Simulation summary

[HSEsol] InAl3GaBP6 in Cm, No. 8 (remark: doubtful: it includes the strain energy of another functional's geometry): enthalpy of mixing ΔH_mix from the Cm end members InGa4BP6 and InAl4BP6 = 0.165 meV/atom
[HSEsol] InAlGa3BP6 in Cm, No. 8 (remark: doubtful: it includes the strain energy of another functional's geometry): enthalpy of mixing ΔH_mix from the Cm end members InGa4BP6 and InAl4BP6 = -0.422 meV/atom